Simulation summary

According to r²SCAN+rVV10, the barium hafnium arsenide Ba4HfAs4 (#137) has a hole effective mass in the ab plane of 0.77 mₑ and a hole mass parallel to the c-axis of 0.99 mₑ.
At the r²SCAN level, La2Pd4GaAl3 (P-4m2) shows a cell volume per atom of 20 Å3/atom.
At the r²SCAN level, Y4Co4Al (C2/m) shows an elastic modulus c46 of 1.9 GPa.
According to r²SCAN, the zirconium tin boride Zr5Sn3B (#193) has an interband contribution to ε2 at 0.5 eV of 55, an interband contribution to ε2 at 0.75 eV of 21, an interband contribution to ε2 at 1 eV of 20, an interband contribution to ε2 at 1.25 eV of 20, an interband contribution to ε2 at 1.5 eV of 16 and an interband contribution to ε2 at 2 eV of 21.
At the HSE06 level, the strontium scandium vanadium oxide Sr4ScV3O12 (#139) shows a calculated band gap Eg of 1.6 eV.
According to r²SCAN, HfTaSi (I4/mmm) has an interband contribution to ε2 at 3 eV of 14 and an interband contribution to ε2 at 5 eV of 11.
At the r²SCAN level, the La-Au-Al compound LaAuAl4 (#63) shows an absorption cross section per unit volume of a small sphere in water from 400 to 700 nm of 12 μm²/μm³ and an absorption cross section per unit volume of a small sphere in water from 700 to 1350 nm of 4.2 μm²/μm³.
At the r²SCAN level, V12Ge3As (#47) shows a cell volume per atom of 13 Å3/atom.